DFT results

formula & space group & functional & computed band gap [eV] \\
\hline
ScVGe & I4/mmm & r2SCAN meta-GGA & 0.00 \\
NiSe$_4$ & P2$_1$/c, #14 & r2SCAN+rVV10 & 0.00 \\